Crystal; Space group; Case; Functional; Remark; log10 of the vacancy concentration per host atom required to trap 50% of the P at 100 °C; log10 of the vacancy concentration per host atom required to trap 50% of the P at 400 °C; log10 of the vacancy concentration per host atom required to trap 50% of the P at 800 °C
Ti2AlC; #194; phosphorus trapped by the titanium vacancy; PBEsol on rescaled r2SCAN geometries; "not checked against measurements; the lone vacancy reconstructs, with one Al atom moved from its own site to a site of Ti"; -40.4; -22.9; -14.8
Ni3Si; #221; phosphorus trapped by the nickel vacancy; RPBE on rescaled r2SCAN geometries; "not checked against measurements; the small cell strains the interstitial, raising its energy"; -47.3; -26.5; -16.8